First-principles data

According to MACE-MPA-0 (machine-learned potential), hexagonal Ni₃CuBi₂ (space group P-6m2) (remark: without LO-TO splitting) has a highest zone-center phonon of 164 cm-1.

According to SevenNet-l3i5 (machine-learned potential), trigonal Nb₇CrN₈ (space group P-3m1) (remark: without LO-TO splitting) has a highest zone-center phonon of 649 cm-1.

At the SevenNet-0 (machine-learned potential) level, trigonal In₆AsSb₅ (space group P3m1) (remark: without LO-TO splitting) shows a highest zone-center phonon of 182 cm-1.

At the PBEsol level, rhombohedral BiFeO₃ (space group R3c) (under an applied pressure of 7.5 GPa) (remark: without LO-TO splitting) shows a highest zone-center phonon of 597 cm-1. Measurements on BiFeO3 (R3c) at ambient pressure find a highest zone-centre phonon of 598.84 cm⁻¹ (E mode, highest Raman-active mode).

At the SevenNet-l3i5 (machine-learned potential) level, hexagonal Mn₃Ni₃AsP₂ (space group P-6) (remark: not the ground state; without LO-TO splitting) shows a highest zone-center phonon of 397 cm-1.

At the PBE+D3 level, trigonal GeSSe (space group P3m1) (remark: without LO-TO splitting) shows a highest zone-center phonon of 349 cm-1.

According to PBE, trigonal ordered Cd₀.₅Zn₀.₅Te (space group P3m1) (+0.5% (0001) biaxial strain) (remark: without LO-TO splitting) has a highest zone-center phonon of 164 cm-1.

According to PBE, hexagonal ordered Si₀.₅Sn₀.₅ (space group P6₃mc) (under uniaxial strain of -1% in the [1-100] direction) (remark: without LO-TO splitting) has a highest zone-center phonon of 340 cm-1.

At the PBE level, monoclinic LaCu₂InO₄ (space group C2/m) (-1% (001) biaxial strain) (remark: without LO-TO splitting) shows a highest zone-center phonon of 635 cm-1.

According to PET-MAD-S 1.6 (machine-learned potential), orthorhombic Ta₂NbBiO₁₀ (space group Amm2) (remark: without LO-TO splitting) has a highest zone-center phonon of 982 cm-1.

According to PBEsol, Sn (space group P63/mmc) (remark: without LO-TO splitting) has a highest zone-center phonon of 188 cm-1. Experiment gives Sn (β-Sn, I41/amd) a highest zone-centre phonon of 126.6 cm⁻¹ (Γ5 mode, zero-pressure value of fit to pressure data, Raman spectroscopy).

At the Tersoff (force field) level, rhombohedral ordered Ge₀.₇Si₀.₃ (space group R3m) (remark: without LO-TO splitting) shows a highest zone-center phonon of 496 cm-1.

According to PBE, CsCl-type AgLa (space group Pm-3m) (+1% (001) biaxial strain) (remark: without LO-TO splitting) has a highest zone-center phonon of 94 cm-1.

At the PET-OMat-S (machine-learned potential) level, HfTi3AlN3 (space group P-3m1) (remark: without LO-TO splitting) shows a highest zone-center phonon of 561 cm-1.

At the LDA level, an atomically thin sheet of GaSbSTe₂ (remark: without LO-TO splitting) shows a highest zone-center phonon of 253 cm-1.

According to r2SCAN, D022 TiAl₃ (remark: without LO-TO splitting) has a highest zone-center phonon of 362 cm-1.